First-principles data

[transition-state theory with Eckart tunneling on ωB97M-V//ωB97X-D3(BJ)] gas-phase formation of SiH2Cl2 and Al(CH3)2Cl from SiHCl3 and AlH(CH3)2 via ligand exchange (remark: not checked against measurements; overstated, as the saddle lies below the reactants): log10 of the reaction probability per collision (100 °C, high-pressure limit) = -6.0, log10 of the reaction probability per collision (200 °C, high-pressure limit) = -6.0, log10 of the reaction probability per collision (300 °C, high-pressure limit) = -5.9, log10 of the reaction probability per collision (400 °C, high-pressure limit) = -5.8
[transition-state theory on HSE06-D3(BJ)//r2SCAN+rVV10] methylated amorphous SiO2 (a model of SiOCH), with 2.8 Si-CH3 and 1.4 OH per nm², hydridodimethylaluminium adsorbed, 1.45 nm² cell (remark: not checked against measurements; one patch of a glass that a learned potential made; the slab may have a lower form): Arrhenius activation energy of molecular desorption (250 °C) = 1.05 eV, log10 of the rate constant of molecular desorption in s⁻¹ (150 °C) = 5.2, log10 of the rate constant of molecular desorption in s⁻¹ (250 °C) = 7.6, log10 of the rate constant of molecular desorption in s⁻¹ (350 °C) = 9.2, log10 of the rate constant of molecular desorption in s⁻¹ (450 °C) = 10.4
[PBE0-D3(BJ)//ωB97X-D3(BJ)] AsH3⁺ + ZrCl4 + 2e⁻ fragmentation channel of gas-phase ZrCl4(AsH3) under electron impact (remark: not checked against measurements): thermochemical threshold energy at 0 K = 10.03 eV
[HSE06 on r2SCAN geometries] amorphous InGaZnO4 generated with a cooling rate of 270 K/ps, O atom (bonded to 2 Ga and 1 Zn; 2.54 Å from the defect) at an O vacancy holding one H (charge +1; as H on metal; the missing O was bonded to 1 In, 1 Ga and 1 Zn; nearest metals Ga at 2.0 Å, In at 2.1 Å, Zn at 2.7 Å, In at 3.1 Å and Ga at 3.4 Å) (remark: such values missed their lab check; a learned potential made the glass): quadrupole coupling C_Q of ¹⁷O = 5.94 MHz
[HSE] V_O near the a-Al2O3/a-In3GaZn2O8 interface, distance to interface 2 = 5.2 Å, in a-Al2O3, Al coordination number 3 (remark: one site in one model; one charge is only metastable; the defect moves or rebonds away from this site; a lower structure may be missing; this method missed its lab check): transition level above valence band of amorphous Al2O3 (+2/0) = 4.33 eV, transition level below conduction band of amorphous Al2O3 (+2/0) = 1.11 eV
[HISS] an interstitial O2 molecule in amorphous In-Ga oxide (In:Ga = 1:2), at a site beside a void where it rests at charge 0 as a triplet O2 molecule, with O bonded to no metal, and O bonded to no metal, Fermi level at the conduction band minimum, against O2 gas (remark: a learned potential made the glass; not checked against measurements, and a related check on crystals missed; without dispersion; one site in one model): formation energy (charge 0) = 1.43 eV, formation energy (charge -1) = -0.06 eV, formation energy (charge -2) = -1.27 eV
[GGA-PBEsol] monoclinic ZrO2 (space group P21/c, #14), Al incorporated on the Zr sublattice, net charge -1 e: distance from Al to O (the 7th nearest O) = 2.79 Å, stretching force constant between Al and O (the 7th nearest O) = -1.6 eV/Å²
[B2GP-PLYP-D3(BJ)//ωB97X-D3(BJ)] gaseous Ru(Me-amd)⁺, triplet, cation of: (N,N'-dimethylacetamidinato)ruthenium (remark: the singlet is spin-contaminated, so the true gap is probably about twice this): electronic energy of the singlet relative to the triplet = 0.34 eV